Computed values

Within GGA-PBEsol, B2Al3P5 [R3m] is found to have a CBM effective mass of 0.35 m_0.
Within Tersoff (force field), SiGe3 [P3m1] (+3% biaxial strain in the (0001) plane) is found to have an atomic volume of 23.0 A^3/atom.
Within PBEsol+DMFT, Al2Co5Ti3 [#123] (+2.4% (001) biaxial strain, out-of-plane dimension fixed) is found to have a theoretical band gap of 0.00 eV.
Co3Pt3Cu [Cm] was studied in GGA-PBEsol, where its shortest Cu–X distance (X in the first shell) equals 2.524 Å and its longest center-to-vertex distance in the Cu coordination polyhedron equals 2.722 Å.
Within rev-vdW-DF2, AsS [C2/c] (at 4.5 GPa) is found to have a harmonic average of the effective mass of holes over crystal directions of 0.564 m_0.
Within SOGGA, KAs4N3O6 [P6/mmm] (remark: doubtful: it includes the strain energy of another functional's geometry) is found to have an E_f of -0.96 eV atom⁻¹.
Within HSE, Al2Cu4Ni [#107] (remark: doubtful: the cells may differ in a second way, such as a distortion that only some of them made, so their differences needn't come from the stated change) is found to have a mean density of states in a window of roughly ±0.2 eV centred on E_F of 0.279 states/eV per atom.
Within GGA-PBEsol, CdPb2S3 [#71] is found to have an E_f of -0.54 eV atom⁻¹.
NaLaHf2O6 [R3] was studied in PBEsol+U, where its CBM effective mass equals 1.38 m_0.
Within GGA-PBEsol, Yb3PbC [Pm-3m] is found to have a lowest zone-center optical phonon frequency (negative if imaginary) of 47.52 cm-1, a 589 nm reflectivity of 34.47 %, a refractive index n (λ = 589 nm) of 1.718, an extinction coefficient at 589 nm of 1.761, a refractive index n (λ = 193 nm) of 0.967 and an extinction coefficient at 193 nm of 1.579.
Within MACE-MPA-0 (machine-learned potential), Ti4AlC2O [P-6m2] is found to have a single-crystal elastic constant C44 of 68.62 GPa, a ν_VRH of 0.252, a polycrystalline longitudinal sound velocity of 7.698 km/s, a transverse elastic wave velocity in the polycrystal of 4.430 km/s and a Debye temperature from elastic constants of 641.0 K.
Within r²SCAN, Cd3Zn3S2Se4 [Pm] (+0.8% biaxial strain in the (001) plane) is found to have an atomic volume of 24.8 A^3/atom.
Within r²SCAN, Al2In4NAs5 [#6] is found to have an atomic volume of 24.1 A^3/atom.
Al4CdAs2P2S [#6] (under biaxial strain of -0.75% in the (001) plane) was studied in GGA-PBEsol, where its atomic volume equals 21.9 A^3/atom.
Within r2SCAN+D3(BJ), MoNbS4 [#160] is found to have a mass density of 4.769 g/cm^3, an average distance from each atom to its closest neighbor of 2.435 Å, a lattice parameter along the a axis of 3.251 Å, a lattice constant c of 36.18 Å and an average Mo-site bond length (6 nearest neighbors) of 2.418 Å.
Within HSE, Al3Ga3ScN7 [#8] (-1.5% [010] uniaxial strain) is found to have a theoretical min. direct gap of 4.096 eV.